Calculated properties

When Au1 Mn1 Zn2 [I-4m2, tetragonal] is calculated with DFT-r2SCAN, the formation energy from the elements is -0.2 eV/atom.

When Pd1 Pt1 Si4 [Fdd2, orthorhombic] is calculated with DFT-PBEsol, the cell volume per atom is 16 Å³/atom.

We ran DFT-r2SCAN on the (100) surface of CoTi2Si2 [P4/mbm] (5.9 Å film) and found that its work function is 4.1 eV.

We ran r2SCAN+SOC on a (010)-oriented Ag2 Cd1 S3 Si1 Te1 surface [Cm, monoclinic] (3.9 Å film) (remark: doubtful: it includes the strain energy of another functional's geometry) and found that its specific surface energy is 0.4 J/m2.

We ran MEAM (force field) on Co3 Fe2 Mn1 [Cmmm, orthorhombic] and found that its G_Hill is 58.03 GPa, its Young's modulus E in the Hill approximation is 158.4 GPa, its polycrystalline Poisson's ratio ν (Hill average) is 0.365, its polycrystalline longitudinal sound velocity is 5.725 km s⁻¹, its transverse wave speed cT in a polycrystalline solid is 2.641 km s⁻¹ and its θD from elastic constants is 393.3 K.

We ran DFT-PBEsol on the point defect Ta_{Nb} in A15 niobium-tin (1 in 24) (remark: doubtful: the cells may differ in a second way, such as a distortion that only some of them made, so their differences needn't come from the stated change) and found that its substitutional energy is 0.1 eV.

When a (10-11) film of Y2C (about 9 Å thick, with Sc for the outermost Y) is calculated with DFT (LDA), the electronic density of states near the Fermi level (within about 0.2 eV) is 0.996 states/eV per atom.

We ran MS-PBEl on Ru substituting for Co in B2 CoAl [Pm-3m] (1 in 16) (remark: doubtful: it includes the strain energy of another functional's geometry) and found that its substitutional energy is -0.4 eV.